Computed values

formula	symmetry	system	theory	remark	surface energy [J/m2]
Ba3ZrRu2O9	P63/mmc	(11-23) surface	DFT-r2SCAN	-	1.30
Sc₃Pd₂In₃	P6̄2m, #189	(112̄1) facet	DFT-r2SCAN	-	1.18
Y₃GeTe₂	Immm, #71	(103) facet	r2SCAN+rVV10	-	0.77
Tl₂P₂S₆	Immm, #71	(100) facet	r2SCAN+rVV10	-	0.25
Mn2Co3Ga	Cmmm	(010) surface	DFT-r2SCAN	-	1.85
Al₂SeO₆	P4₂/mnm, #136	(110) facet	DFT-r2SCAN	-	1.29
double perovskite Sr₂CaReO₆	-	(111̄) facet	DFT-r2SCAN	-	1.06
cesium hexafluorostannate(IV)	P3̄m1, #164	(101̄0) facet	DFT-r2SCAN	-	0.20
Tb₂MgNi₂	P4/mbm, #127	(201) facet, spin polarisation off	r2SCAN+rVV10	-	1.35
Ho₃Co₂Al₅	P4/mbm, #127	(100) facet	DFT-r2SCAN	-	1.51
Sc₃Pd₄Ge₄	Immm, #71	(114) facet	r2SCAN+rVV10	-	1.63
Hf₂Ta₂Al₃	P6/mmm, #191	(0001) facet	DFT-r2SCAN	-	2.30
Rb4TeO5	I4	(112) surface	DFT-r2SCAN	-	0.39
BaCu₂As₄	Fddd, #70	(115) facet	DFT-r2SCAN	-	0.48
LiTaSiO5	P21/c	(11-1) surface	DFT-r2SCAN	-	1.12
SmNi2Ge2	I4/mmm	(105) surface, no spin	DFT-r2SCAN	-	1.35
Hf₂Pt₃	I4/mmm, #139	(114) facet	DFT-r2SCAN	-	1.91
Li₄FeSbO₆	C2, #5	(001) facet	r2SCAN+U	-	0.92
bridgmanite (magnesium metasilicate)	-	(001) facet	DFT-r2SCAN	-	1.09
MgMn₂Sb₂	P3̄m1, #164	(101̄2) facet	DFT-r2SCAN	may be polar	0.66
FeAlSi	I4mm	(110) surface	DFT-r2SCAN	-	1.29
GeBrF₃	Cmc2₁, #36	(001) facet	r2SCAN+rVV10	may be polar	0.14
LiSrVF₆	P3̄1c, #163	(101̄2) facet	DFT-r2SCAN	perhaps lowered by a distortion	0.57
Ag₄SbSe₅	I4/m, #87	(001) facet	DFT-r2SCAN	-	0.29
Ni₂GaS₃	Cc, #9	(001) facet	DFT-r2SCAN	-	0.57
Hf₃ZnSi₃	C2/m, #12	(100) facet	DFT-r2SCAN	-	1.70
HfNi4As2	P42/mnm	(111) surface, no spin	DFT-r2SCAN	-	1.58
In4PbBi3	I4/mcm	(100) surface	DFT-r2SCAN	-	0.31
spinel MgSc₂Te₄	-	(100) facet	DFT-r2SCAN	may be polar	0.50
La₅AlTe₄	I4/m, #87	(001) facet	DFT-r2SCAN	-	0.50
Ca₂Mg₂As₂O	C2/m, #12	(101̄) facet	DFT-r2SCAN	-	0.71
HfMn6Ge6	P6/mmm	(20-21) surface	DFT-r2SCAN	-	1.53